Task: estimate the r2SCAN ΔSCF result for an O atom (of a hydroxyl; neighbours In at 2.16 Å (which has 6 O), In at 2.25 Å (6 O), Zn at 2.26 Å (5 O), Zn at 2.45 Å (5 O); H at 0.969 Å; 0.97 Å from the defect) at interstitial H (charge +1; as a hydroxyl; nearest metals In at 2.5 Å, Zn at 2.5 Å, Zn at 2.7 Å, Zn at 2.7 Å and In at 2.7 Å) in amorphous InGaZnO₄ cooled from the melt at 270 K/ps (remark: a learned potential made the glass; without the cell's charged background, about 0.2 eV higher per unit of positive charge).
Answer: core-level O 1s binding-energy shift (relative to its element's mean in the defect-free film) 1.45 eV

Task: estimate the transition-state theory on RPBE//r2SCAN+rVV10 result for the etch step (*O)3Si(OH) + H2O(g) → (*O)2Si(OH)2 + *OH (H2O breaking the Si-O back bond, with a neighbouring group of the surface as the proton's relay) on amorphous SiO₂ surface with 1.4 free OH/nm² (at the Si that starts bonded to O at 1.62, O at 1.64, O at 1.64 and O at 1.66 Å, whose 1.64 Å bond breaks, 1.45 nm² cell) (remark: r2SCAN+rVV10 missed its lab check on barriers; a higher saddle may lie on the way; one patch of a glass that a learned potential made; one site of one small amorphous model; other bonds change too; the surface is metastable, as it has a lower form).
Answer: log10 of the rate of crossing the barrier in s⁻¹ (from the gas at 1 Torr, per free site, 250 °C) -17.5, log10 of the rate of crossing the barrier in s⁻¹ (from the gas at 1 Torr, per free site, 600 °C) -10.2, log10 of the rate constant of crossing the barrier in s⁻¹ (from the adsorbed state, 25 °C) -28.2, log10 of the rate constant of crossing the barrier in s⁻¹ (from the adsorbed state, 250 °C) -11.0 and log10 of the rate constant of crossing the barrier in s⁻¹ (from the adsorbed state, 600 °C) -2.0